compound & symmetry & method & remark & result \\
\hline
V2WP3 & Pmc21 & r2SCAN & metallic, and in good metals electrons carry most of the heat & ratio of bulk to shear moduli (K/G) 1.48; speed of longitudinal sound waves 6.56 km/s; sound velocity v_T (shear mode) 3.91 km/s; average speed of sound 4.33 km/s; Debye temperature 539 K; κ_min 1.4 W m⁻¹ K⁻¹ \\
InGa₂Bi₂ & #127 & r²SCAN+rVV10 & - & interband part of Im ε(ω) at a photon energy of 3 eV 9.9; interband part of Im ε(ω) at a photon energy of 5 eV 2.2 \\
Y₂RhSbO₇ & #74 & r2SCAN & - & electron density-of-states effective mass 0.84 m0; 300 K effective density of conduction-band states N_C 1.9e+19 cm⁻³; energy separation to the next conduction band 0.32 eV; m_h 1.7 m0; valence-band density-of-states effective mass 1.7 m0; effective density of states at the valence band edge at 300 K 5.7e+19 cm⁻³ \\
Mg₃Rh₅Si₆ & #59 & r2SCAN & - & 450 nm reflectance 47 %; 550 nm reflectance 49 %; 633 nm reflectance 55 %; 650 nm reflectance 56 % \\
K₆Te₂Se & #71 & r²SCAN+rVV10 & - & ΔE(VB1–VB2) 0.00 eV \\
Rb3CrF7 & P4/mbm & r²SCAN+U & - & stiffness coefficient c11 34.9 GPa; stiffness coefficient c12 26.8 GPa; stiffness coefficient c13 22.6 GPa; stiffness coefficient c33 60.7 GPa; stiffness coefficient c44 21.9 GPa; stiffness coefficient c66 20.1 GPa \\
PtAu(SO4)2 & C2/m & r2SCAN & - & mean Bader atomic volume of platinum 14.9 Å^3; mean Bader atomic volume of gold 28.5 Å^3; mean Bader atomic volume of sulfur 3.7 Å^3; mean Bader atomic volume of oxygen 14.5 Å^3 \\
Mg₂Pt₅ZnB₂ & #127 & r2SCAN & - & E_f -0.60 eV/atom \\
TlMnScF₆ & #149 & HSE06 & - & calculated minimum direct band gap 5.56 eV; calculated E_gap with SO coupling 5.21 eV \\
TiNbP & #62 & r2SCAN & - & CIELAB lightness L* 79; a* -1; b* value 5; C* value in CIELAB color space 5 \\
Pb₂PuCl₈ & #12 & r²SCAN+rVV10 & - & Pb 6s orbital occupancy per atom 2.0; lead 6s band centre (filled states only, valence band top at zero) -5.93 eV; Pb 6p orbital occupancy per atom 1.2; Pu 6d orbital occupancy per atom 2.2; Pu 5f orbital occupancy per atom 4.9; plutonium 5f band centre (filled states only, valence band top at zero) -1.20 eV \\
Ti₂Ni₂In & #127 & r2SCAN & - & orbital-resolved DOS at E_F for Ti 3d (eV⁻¹ per Ti atom) 0.72; orbital-resolved DOS at E_F for Ni 3d (eV⁻¹ per Ni atom) 0.31; orbital-resolved DOS at E_F for In 5s (eV⁻¹ per In atom) 0.017; orbital-resolved DOS at E_F for In 5p (eV⁻¹ per In atom) 0.23 \\
RhIr₈ & #139 & r2SCAN & - & mean Bader atomic volume of rhodium 12.9 Å^3; mean Bader atomic volume of iridium 14.3 Å^3 \\
LaRhAsO & #129 & r2SCAN & - & 450 nm reflectance 34 %; 550 nm reflectance 41 %; 633 nm reflectance 34 %; 650 nm reflectance 32 % \\
WMo3Te2Se4S2 & P3m1 & r²SCAN+rVV10 & - & mean Bader charge on tungsten atoms 0.65 e; mean Bader charge on molybdenum atoms 1.16 e; mean Bader charge on tellurium atoms -0.30 e; mean Bader charge on selenium atoms -0.54 e; mean Bader charge on sulfur atoms -0.70 e \\
AgC₁₂N₂H₈Cl & #5 & r²SCAN+rVV10 & - & E_f -0.03 eV/atom \\
Sc₂PdSe & #63 & r2SCAN & - & resistivity × MFP, worst axis 39.3 ×10⁻¹⁶ Ω m² \\
C₇H₅ON & #2 & r²SCAN+rVV10 & - & calculated minimum direct band gap 3.32 eV \\
Nb₁₂Ge₃As & #47 & r2SCAN & - & nearest-neighbour spacing d(Nb–Nb) 2.54 Å; minimum Nb–As interatomic distance 2.87 Å; minimum Nb–Ge interatomic distance 2.87 Å \\
C20H36N4O10 & P-1 & r²SCAN+rVV10 & - & effective mass of holes at 13° to the a-axis 39 m0; hole effective mass along a direction 23° from [1−11] 45 m0 \\
Zr₂Mn₄Ga₃C₃ & #15 & r2SCAN & - & maximum sphere-projected spin moment 2.39 μ_B; E(best non-AM order) − E(best AM order) -0.5 meV per magnetic atom \\
Rb₂ZnCoF₆ & #225 & r²SCAN+U & - & Rb-site V_zz 0.106 ×10²¹ V/m²; EFG asymmetry parameter η at the Rb site 0.02; absolute value of the nuclear quadrupole coupling constant of rubidium 0.341 MHz; highest NQR transition frequency for Rb 0.171 MHz; Zn-site V_zz -0.067 ×10²¹ V/m²; EFG asymmetry parameter η at the Zn site 0.05 \\
Zr₂Ni₃Si₄ & #64 & r2SCAN & - & CIELAB lightness L* 74; a* 2; b* value 1; C* value in CIELAB color space 2 \\
PrCuAl3 & I4mm & r2SCAN & - & DOS at the Fermi level 0.25 per eV per atom \\
LaNiZn₂ & #63 & r2SCAN & - & La 5d orbital occupancy per atom 2.8; E_F-referenced center of mass of the occupied La 5d partial DOS -2.40 eV; La 4f orbital occupancy per atom 0.2; E_F-referenced center of mass of the occupied La 4f partial DOS -1.47 eV; Ni 3d orbital occupancy per atom 9.0; E_F-referenced center of mass of the occupied Ni 3d partial DOS -1.89 eV \\
Ti3NSe & Cmcm & r2SCAN & - & Ti 3d orbital occupancy per atom 2.9; E_F-referenced center of mass of the occupied Ti 3d partial DOS -2.35 eV; N 2p orbital occupancy per atom 4.2; E_F-referenced center of mass of the occupied N 2p partial DOS -5.44 eV; Se 4p orbital occupancy per atom 4.5; E_F-referenced center of mass of the occupied Se 4p partial DOS -6.03 eV \\
V₄PtGa & #36 & r2SCAN & - & DOS at the Fermi level 0.65 per eV per atom \\
NbPt8Ga2 & C2/m & r2SCAN & - & unscreened Drude plasma frequency ħω_p 3.05 eV; minimum unscreened plasma energy over polarizations 2.81 eV; opaque-surface solar absorptance α_sol 40 %; fraction of daylight transmitted by a 10-nm-thick film 13 %; spectral extent of optical hyperbolicity 0.00 eV; mean ε2 over 800–2500 nm (interband only, no Drude term) 42 \\
Hf₃Pd₄Ge₂Si₂ & #71 & r2SCAN & - & absolute value of the nuclear quadrupole coupling constant of germanium 40.9 MHz; highest NQR transition frequency for Ge 6.78 MHz; Si-site V_zz -1.73 ×10²¹ V/m²; EFG asymmetry parameter η at the Si site 0.36 \\
Zr₃Fe₂Pd & #123 & r2SCAN & - & E_f -0.26 eV/atom \\
Mg₂Sc₃CrS₈ & #166 & r2SCAN & - & energy offset ΔE to the next same-spin valence band 0.00 eV \\
Ba2PdZnAl6 & R-3m & r2SCAN & - & wavelength at the reflectance minimum 700 nm; R_min at the reflectivity dip 52 % \\